Computed values

We ran BEEF-vdW on Cu<sub>4</sub>AlTe<sub>5</sub> [I-4] and found that its formation energy is -0.15 eV per atom.
We ran HSE06 with spin-orbit coupling on NaSr<sub>6</sub>BiPo<sub>6</sub>Te<sub>2</sub> [Fm-3m] and found that its narrowing of HSE06's band gap by spin-orbit coupling is 0.77 eV.